Calculated properties

Ba2PdAu3Sb4 [P-4m2]
functional: r²SCAN+rVV10
ω_p: 3.86 eV
Fermi velocity v_F (rms): 6.19 ×10⁵ m/s
ρ·λ: 22.1 ×10⁻¹⁶ Ω m²
minimum unscreened plasma frequency: 2.53 eV
maximum plasma frequency: 4.38 eV
resistivity × MFP along the best axis: 17.7 ×10⁻¹⁶ Ω m²